Compound & Space group & System & Functional & Remark & ²⁷Al isotropic hyperfine coupling constant [MHz] & Axial part b of the aluminum-27 hyperfine interaction (A∥ = A_iso + 2b) [MHz] \\
\hline
wurtzite aluminum nitride & P63mc, no. 186 & titanium–hydrogen defect pair (Ti_Al–H_i), charge -2, spin 1, about Cs symmetry, nucleus: Al with 4 N at 1.84 to 1.93 Å, 3.04 Å from the atom with the most spin, mean of 2 alike & HSE06 & the isotropic part lacks core polarization & -1.96 & 0.95 \\